First-principles data

Compound & Space group & Case & Theory & Result \\
\hline
Ni3P & I-4 & +2.4% uniaxial deformation along [001] & MACE-MPA-0 (machine-learned potential) & elastic strain energy 2.612 meV atom⁻¹; σ (uniaxial, tension positive) 3.071 GPa \\
LaAgW2O8 & I-4 & +1% uniaxial strain along [110] & MACE-MPA-0 (machine-learned potential) & elastic strain energy 0.138 meV atom⁻¹; σ (uniaxial, tension positive) 0.298 GPa \\
Mg14Si5O24 & Pbam & (001) in-plane biaxial strain of -1% & DFT (r2SCAN) & elastic strain energy 2.178 meV atom⁻¹; avg. in-plane stress (+ = tension) -3.634 GPa \\
β-InSe & P63/mmc & +2% biaxial strain in the (0001) plane & rev-vdW-DF2 & elastic strain energy 4.893 meV atom⁻¹; avg. in-plane stress (+ = tension) 1.254 GPa \\